Calculated properties

Ti<sub>2</sub>S<sub>2</sub>TeSe [P3m1, #156]
functional: optB88-vdW
density of states within about 0.4 eV of the Fermi level: 0.344 states/eV per atom